First-principles data

Al₇Pt in P2/m
functional: EAM (force field)
arithmetic mean of the Voigt and Reuss shear moduli: 39.37 GPa
modulus of elasticity (Hill average): 102.7 GPa
Poisson's ratio ν_H in the Hill approximation: 0.304
isotropic aggregate V_P: 5.277 km s⁻¹
transverse acoustic velocity v_T in polycrystalline form: 2.800 km s⁻¹
Debye temperature (elastic): 370.7 K